Simulation summary

monoclinic Eu(OH)2Cl (P2_1/m, no. 11) by DFT (r2SCAN) -> calculated band-gap energy 0.32 eV